Calculated properties

cubic PtGeS (P2_13), carriers: electrons by DFT-HSE06 => least vertical distance from the electrons' band to the next, near its edge, in HSE06 without spin-orbit coupling, up to 5 eV 0.08 eV
orthorhombic Sb2Se3, carriers: electrons by DFT-HSE06 => least vertical distance from the electrons' band to the next, near its edge, in HSE06 without spin-orbit coupling, up to 5 eV 0.00 eV